PBE0-D3(BJ) predicts that the gas-phase reaction GeH3(iBu) → GeH3 + iBu has an initial-state Ge-C bond length for the ligand that is lost of 1.955 Å, a total Wiberg-Mayer bond order to the leaving ligand of 0.94, a reciprocal of the compliance constant of the bond that breaks of 251 N/m, an atoms-in-molecules (AIM) charge on the leaving ligand in the reactant of -0.33 e and a D<sub>e</sub> (frozen fragment geometries) of 356 kJ mol⁻¹.